Simulation summary

Q: What does DFT (PBEsol) give for tungsten at the silicon position in wurtzite-stannite Cu2S4SiZn (sublattice concentration 1/4) (remark: doubtful: two programs disagree under PBEsol)?
A: The largest local magnetic moment (spin contribution) is 0.963 μB.